{"compound": "C9H9N3O4", "space_group": "P-1", "method": "r2SCAN+rVV10", "stiffness coefficient c44 [GPa]": 17.5, "stiffness coefficient c55 [GPa]": 7.6, "stiffness coefficient c66 [GPa]": 4.1, "stiffness coefficient c14 [GPa]": -1.1, "stiffness coefficient c15 [GPa]": 3.5, "stiffness coefficient c16 [GPa]": -0.7}
{"compound": "MnZn7", "space_group": "Fm-3m", "method": "r2SCAN meta-GGA", "stiffness coefficient c11 [GPa]": 138, "stiffness coefficient c12 [GPa]": 68.1, "stiffness coefficient c44 [GPa]": 46.7}
{"compound": "Sc4TiAs5", "space_group": "I4/m", "method": "r2SCAN meta-GGA", "stiffness coefficient c11 [GPa]": 206, "stiffness coefficient c12 [GPa]": 51.8, "stiffness coefficient c13 [GPa]": 36.1, "stiffness coefficient c33 [GPa]": 221, "stiffness coefficient c44 [GPa]": 50.1, "stiffness coefficient c66 [GPa]": 65.4}
{"compound": "Co(VO)2(PO4)2·4H2O", "space_group": "P-1", "method": "r2SCAN+U", "stiffness coefficient c44 [GPa]": 8.5, "stiffness coefficient c55 [GPa]": 9.8, "stiffness coefficient c66 [GPa]": 39.4, "stiffness coefficient c14 [GPa]": 0.2, "stiffness coefficient c15 [GPa]": 0.6, "stiffness coefficient c16 [GPa]": -1.3}
{"compound": "AgPd2(PO4)2", "space_group": "Fddd", "method": "r2SCAN meta-GGA", "stiffness coefficient c44 [GPa]": 54.8, "stiffness coefficient c55 [GPa]": 48.5, "stiffness coefficient c66 [GPa]": 52.2}
{"compound": "Y2CO", "space_group": "C2/c", "method": "r2SCAN meta-GGA", "stiffness coefficient c46 [GPa]": 1.8}
{"compound": "P2Se", "space_group": "Cm", "method": "r2SCAN+rVV10", "stiffness coefficient c46 [GPa]": -6.1}
{"compound": "Sc2GaSi", "space_group": "Amm2", "method": "r2SCAN meta-GGA", "stiffness coefficient c11 [GPa]": 191, "stiffness coefficient c12 [GPa]": 63.5, "stiffness coefficient c13 [GPa]": 34.4, "stiffness coefficient c22 [GPa]": 158, "stiffness coefficient c23 [GPa]": 47.6, "stiffness coefficient c33 [GPa]": 216}
{"compound": "AuVS2", "space_group": "R-3m", "method": "r2SCAN meta-GGA", "stiffness coefficient c11 [GPa]": 86.9, "stiffness coefficient c12 [GPa]": 28.8, "stiffness coefficient c13 [GPa]": 70.1, "stiffness coefficient c33 [GPa]": 346, "stiffness coefficient c44 [GPa]": 18.1, "stiffness coefficient c14 [GPa]": 0.5}
{"compound": "Rh3Sn2Ge", "space_group": "Cmcm", "method": "r2SCAN meta-GGA", "stiffness coefficient c11 [GPa]": 213, "stiffness coefficient c12 [GPa]": 139, "stiffness coefficient c13 [GPa]": 105, "stiffness coefficient c22 [GPa]": 192, "stiffness coefficient c23 [GPa]": 124, "stiffness coefficient c33 [GPa]": 291}
{"compound": "PdP2O6", "space_group": "Pmna", "method": "r2SCAN meta-GGA", "stiffness coefficient c11 [GPa]": 158, "stiffness coefficient c12 [GPa]": 43.7, "stiffness coefficient c13 [GPa]": 22.2, "stiffness coefficient c22 [GPa]": 70.0, "stiffness coefficient c23 [GPa]": -12.0, "stiffness coefficient c33 [GPa]": 66.2}
{"compound": "Y6Ru5Cu", "space_group": "Cmmm", "method": "r2SCAN meta-GGA", "stiffness coefficient c44 [GPa]": 38.9, "stiffness coefficient c55 [GPa]": 38.8, "stiffness coefficient c66 [GPa]": 56.8}
{"compound": "SrNiGe2", "space_group": "Cmcm", "method": "r2SCAN meta-GGA", "stiffness coefficient c11 [GPa]": 115, "stiffness coefficient c12 [GPa]": 48.5, "stiffness coefficient c13 [GPa]": 38.5, "stiffness coefficient c22 [GPa]": 137, "stiffness coefficient c23 [GPa]": 70.1, "stiffness coefficient c33 [GPa]": 141}
{"compound": "MgTe6O13", "space_group": "R-3", "method": "r2SCAN meta-GGA", "stiffness coefficient c15 [GPa]": -6.4}
{"compound": "HoCu4In", "space_group": "F-43m", "method": "r2SCAN meta-GGA", "stiffness coefficient c11 [GPa]": 185, "stiffness coefficient c12 [GPa]": 86.2, "stiffness coefficient c44 [GPa]": 69.3}
{"compound": "Ba4YMo3O12", "space_group": "Immm", "method": "r2SCAN+U", "stiffness coefficient c11 [GPa]": 315, "stiffness coefficient c12 [GPa]": 83.5, "stiffness coefficient c13 [GPa]": 80.4, "stiffness coefficient c22 [GPa]": 316, "stiffness coefficient c23 [GPa]": 78.6, "stiffness coefficient c33 [GPa]": 298}
{"compound": "CuNiF5", "space_group": "P-1", "method": "r2SCAN+U", "stiffness coefficient c44 [GPa]": 49.9, "stiffness coefficient c55 [GPa]": 33.2, "stiffness coefficient c66 [GPa]": 26.4, "stiffness coefficient c14 [GPa]": 12.9, "stiffness coefficient c15 [GPa]": -16.9, "stiffness coefficient c16 [GPa]": -8.7}
{"compound": "AsP2", "space_group": "C2/m", "method": "r2SCAN+rVV10", "stiffness coefficient c46 [GPa]": -7.0}
{"compound": "Ba2MgPd", "space_group": "R3m", "method": "r2SCAN+rVV10", "stiffness coefficient c11 [GPa]": 29.8, "stiffness coefficient c12 [GPa]": 22.6, "stiffness coefficient c13 [GPa]": 7.9, "stiffness coefficient c33 [GPa]": 20.8, "stiffness coefficient c44 [GPa]": 4.5, "stiffness coefficient c14 [GPa]": 1.8}
{"compound": "La2MgIr3Ge4", "space_group": "P-4m2", "method": "r2SCAN meta-GGA", "stiffness coefficient c11 [GPa]": 193, "stiffness coefficient c12 [GPa]": 86.7, "stiffness coefficient c13 [GPa]": 106, "stiffness coefficient c33 [GPa]": 193, "stiffness coefficient c44 [GPa]": 58.5, "stiffness coefficient c66 [GPa]": 28.3}
{"compound": "Pr2Br5", "space_group": "P21/m", "method": "r2SCAN+rVV10", "stiffness coefficient c46 [GPa]": -3.2}
{"compound": "IrSbSe", "space_group": "P21/c", "method": "r2SCAN meta-GGA", "stiffness coefficient c11 [GPa]": 252, "stiffness coefficient c12 [GPa]": 75.5, "stiffness coefficient c13 [GPa]": 69.7, "stiffness coefficient c22 [GPa]": 288, "stiffness coefficient c23 [GPa]": 72.0, "stiffness coefficient c33 [GPa]": 256}
{"compound": "Pt2CuSn", "space_group": "I4/mmm", "method": "r2SCAN meta-GGA", "stiffness coefficient c11 [GPa]": 254, "stiffness coefficient c12 [GPa]": 171, "stiffness coefficient c13 [GPa]": 160, "stiffness coefficient c33 [GPa]": 268, "stiffness coefficient c44 [GPa]": 53.1, "stiffness coefficient c66 [GPa]": 99.5}
{"compound": "Rb2HfH6", "space_group": "Ama2", "method": "r2SCAN meta-GGA", "stiffness coefficient c11 [GPa]": 110, "stiffness coefficient c12 [GPa]": 16.5, "stiffness coefficient c13 [GPa]": 12.7, "stiffness coefficient c22 [GPa]": 55.2, "stiffness coefficient c23 [GPa]": 19.9, "stiffness coefficient c33 [GPa]": 60.1}
{"compound": "W2NCl8", "space_group": "P-1", "method": "r2SCAN+U+rVV10", "stiffness coefficient c24 [GPa]": 2.0, "stiffness coefficient c25 [GPa]": -1.7, "stiffness coefficient c26 [GPa]": -3.7, "stiffness coefficient c34 [GPa]": -5.0, "stiffness coefficient c35 [GPa]": -3.5, "stiffness coefficient c36 [GPa]": 1.3}
{"compound": "BaTi4O6", "space_group": "Pmm2", "method": "r2SCAN+U", "stiffness coefficient c44 [GPa]": 75.4, "stiffness coefficient c55 [GPa]": 105, "stiffness coefficient c66 [GPa]": 82.4}
{"compound": "SrWON2", "space_group": "P1", "method": "r2SCAN meta-GGA", "stiffness coefficient c11 [GPa]": 329, "stiffness coefficient c12 [GPa]": 104, "stiffness coefficient c13 [GPa]": 82.9, "stiffness coefficient c22 [GPa]": 282, "stiffness coefficient c23 [GPa]": 72.1, "stiffness coefficient c33 [GPa]": 282}
{"compound": "Ti2Te3", "space_group": "R-3", "method": "r2SCAN+rVV10", "stiffness coefficient c15 [GPa]": 6.8}
{"compound": "La2Ru2Al", "space_group": "C2/c", "method": "r2SCAN meta-GGA", "stiffness coefficient c46 [GPa]": 6.2}
{"compound": "LiSnS2", "space_group": "R-3m", "method": "r2SCAN meta-GGA", "stiffness coefficient c11 [GPa]": 103, "stiffness coefficient c12 [GPa]": 36.8, "stiffness coefficient c13 [GPa]": 25.3, "stiffness coefficient c33 [GPa]": 81.9, "stiffness coefficient c44 [GPa]": 29.8, "stiffness coefficient c14 [GPa]": 0.6}
{"compound": "Ba2YAlSe5", "space_group": "P-1", "method": "r2SCAN+rVV10", "stiffness coefficient c11 [GPa]": 62.5, "stiffness coefficient c12 [GPa]": 26.0, "stiffness coefficient c13 [GPa]": 23.5, "stiffness coefficient c22 [GPa]": 77.3, "stiffness coefficient c23 [GPa]": 21.9, "stiffness coefficient c33 [GPa]": 62.5}
{"compound": "VCo2Pt", "space_group": "P4/mmm", "method": "r2SCAN meta-GGA", "stiffness coefficient c11 [GPa]": 346, "stiffness coefficient c12 [GPa]": 141, "stiffness coefficient c13 [GPa]": 133, "stiffness coefficient c33 [GPa]": 269, "stiffness coefficient c44 [GPa]": 170, "stiffness coefficient c66 [GPa]": 173}